Computed values

- NiTaSi (R-3m), Al dopant on a Si site (AlSi), on 1 of 8 sublattice sites: rev-vdW-DF2 (remark: doubtful: it includes the strain energy of another functional's geometry) substitutional energy 0.00 eV
- Mg2BiVO6 (Cmcm), Se substituting for O (4-fold site), 1 in 24: BEEF-vdW (remark: doubtful: it includes the strain energy of another functional's geometry) substitutional energy 4.01 eV
- GaCo4Se8 (I-4m2), Te dopant on a Se site (TeSe) (4-fold site), on 1 of 16 sublattice sites: optPBE-vdW (remark: doubtful: it includes the strain energy of another functional's geometry) substitutional energy 0.51 eV
- MgCa2O3 (P-3m1), P dopant on an O site (PO) (next to 3 Ca and 3 Mg), on 1 of 12 sublattice sites: DFT (LDA) (remark: doubtful: it includes the strain energy of another functional's geometry) substitutional energy 8.00 eV
- Zr2TaMoC4 (P1), Nb substituting for Ta, 1 in 4: DFT-PBEsol (remark: doubtful: the cells may differ in a second way, such as a distortion that only some of them made, so their differences needn't come from the stated change) substitutional energy 0.16 eV
- Mg3Zn5Se4Te4 (Pm), Li substituting for Zn (site 1 of 5), 1 in 10: DFT-PBEsol substitutional energy -0.10 eV
- Pt2Ta2ZrSe10 (P3m1), Sb dopant on a Pt site (SbPt) (site 2 of 2), on 1 of 6 sublattice sites: DFT (LDA) (remark: doubtful: it includes the strain energy of another functional's geometry) substitutional energy 0.69 eV
- Ga2AlAsSe3 (Cm), Sn substituting for Al, 1 in 6: r2SCAN+D3(BJ)-ATM (remark: doubtful) substitutional energy 2.28 eV
- MAX-phase GaTa2C, S dopant on a C site (SC), on 1 of 8 sublattice sites: MS-B86bl (remark: doubtful: it includes the strain energy of another functional's geometry) substitutional energy 2.78 eV
- Sr5Pb3F (Fmmm), P substituting for F, 1 in 4: SevenNet-0 (machine-learned potential) (remark: doubtful: a label or description may not fit the structure that was computed) substitutional energy 5.04 eV
- ZnLiRbO2 (C2/m), Au dopant on a Zn site (AuZn), on 1 of 6 sublattice sites: DFT-HSE06 substitutional energy 4.18 eV
- ordered Zr0.5Ti0.5Se2 (P2/m), Bi dopant on a Zr site (BiZr), on 1 of 4 sublattice sites: r2SCAN+D3(BJ) substitutional energy 4.36 eV
- La4Ti3O12 (R-3), Pd substituting for Ti (site 1 of 2), 1 in 6: r2SCAN+D3(BJ)-ATM substitutional energy 8.92 eV
- Zn5HgS4Se2 (P1), Mg dopant on a Zn site (MgZn) (site 1 of 5), on 1 of 10 sublattice sites: DFT-HSE06 (remark: doubtful: it includes the strain energy of another functional's geometry) substitutional energy -1.18 eV
- hexagonal-diamond Ge (P63/mmc), Br substituting for Ge, 1 in 48: DFT-HSE06 (remark: doubtful: it includes the strain energy of another functional's geometry) substitutional energy 3.00 eV
- magnesium selenate (Pnma), Ba dopant on a Mg site (BaMg), on 1 of 8 sublattice sites: MACE-MPA-0 (machine-learned potential) substitutional energy 0.30 eV
- B2 AlPd, Pt dopant on a Pd site (PtPd), on 1 of 16 sublattice sites: DFT-r2SCAN substitutional energy -0.29 eV
- L12 InPt3 (Pm-3m), Fe dopant on an In site (FeIn), on 1 of 8 sublattice sites: vdW-DF2 substitutional energy 0.58 eV
- Li2CsH6N3 (Cmcm), Ge dopant on a N site (GeN) (5-fold site), on 1 of 12 sublattice sites: DFT-r2SCAN substitutional energy 2.39 eV
- ordered In0.5Ga0.5P0.375As0.625 (Pm), Si dopant on an As site (SiAs) (site 3 of 5), on 1 of 10 sublattice sites: DFT (LDA) (remark: doubtful: it includes the strain energy of another functional's geometry) substitutional energy 1.31 eV
- ramsdellite titania (Pnma), Pt dopant on a Ti site (PtTi), on 1 of 8 sublattice sites: DFT-HSE06 substitutional energy 8.35 eV
- AlFe4Hf (F-43m), Zr dopant on a Hf site (ZrHf), on 1 of 4 sublattice sites: DFT-r2SCAN substitutional energy 0.03 eV
- BiIn4Te3 (I4/mmm), P dopant on a Te site (PTe) (site 1 of 2), on 1 of 12 sublattice sites: DFT-PBEsol substitutional energy 0.77 eV
- V7Ge (Pm-3), Sn dopant on a Ge site (Sn_Ge), on 1 of 4 sublattice sites: DFT-HSE06 substitutional energy 1.34 eV
- Gd5Se2O10Br3 (C2/m), Nb dopant on a Se site (NbSe), on 1 of 4 sublattice sites: DFT-r2SCAN substitutional energy -3.98 eV
- NaRb2AsF6 (Fm-3m), Mg dopant on a Na site (MgNa), on 1 of 4 sublattice sites: PET-OMat-S (machine-learned potential) substitutional energy -0.29 eV
- IrPd3Al4 (R3), Ag substituting for Ir, 1 in 4: MS-PBEl (remark: doubtful: it includes the strain energy of another functional's geometry) substitutional energy 0.94 eV
- PdPtLa2Mg4 (Amm2), Lu dopant on a La site (LuLa) (next to 10 Mg and 3 Pd), on 1 of 6 sublattice sites: DFT-r2SCAN substitutional energy 0.27 eV
- SnPd4Mg5 (P4/mmm), In dopant on a Mg site (InMg) (site 3 of 3), on 1 of 20 sublattice sites: OFR2 (remark: doubtful: it includes the strain energy of another functional's geometry) substitutional energy 0.46 eV
- GaNiPdSc (F-43m), Hf dopant on a Sc site (HfSc), on 1 of 8 sublattice sites: PET-OMAD-S (machine-learned potential) substitutional energy 0.31 eV
- CuHg$_2$BSe$_4$ (I$\bar{4}$), zinc dopant on a boron site, 1 in 5: DFT-r2SCAN substitutional energy -1.03 eV
- stannite-type SnHgCu2S4, Pb dopant on a Sn site (PbSn), on 1 of 4 sublattice sites: DFT-PBEsol substitutional energy 0.86 eV